When Pd3Sb [Pm-3m] is calculated with PBEsol, the ΔEf is -0.39 eV per atom.
We ran WC on K2PdHg2Cl8 [C2/m] (remark: doubtful: it relaxed to a cell whose proportions differ from the given one's by over 8%) and found that its ΔEf is -1.35 eV per atom.
When Ga5Al3As8 [R3m] (R3m atomic arrangement with 12% mixed pairs) is calculated with WC (remark: doubtful: it includes the strain energy of another functional's geometry), the ΔEf is -0.38 eV per atom.
When Cd3MnS3Se [P4/mmm] is calculated with PBEsol (remark: not the ground state), the ΔEf is -0.45 eV per atom.
We ran r2SCAN on Ti5Ni4Al [P4/mmm] and found that its ΔEf is -0.35 eV per atom.
When Ti4SiC3 [P63/mmc] is calculated with PET-OMAD-S (machine-learned potential), the ΔEf is -0.93 eV per atom.
We ran PBEsol on CaYAu2Sn2 [P-3m1] and found that its ΔEf is -0.78 eV per atom.
When CaInCl6 [Fm-3m] is calculated with PET-MAD-S 1.6 (machine-learned potential), the ΔEf is -1.52 eV per atom.
We ran PBEsol on Mg2Zn2S3Se [R-3m] and found that its ΔEf is -0.97 eV per atom.
We ran HSE06 on In3Se [I4/mmm] and found that its ΔEf is -0.11 eV per atom.
When ZrTa2SnSe8 [P2/m] is calculated with LDA (remark: doubtful: it includes the strain energy of another functional's geometry), the ΔEf is -0.79 eV per atom.
We ran PBEsol on BaMo2O5 [C2/m] and found that its ΔEf is -2.32 eV per atom.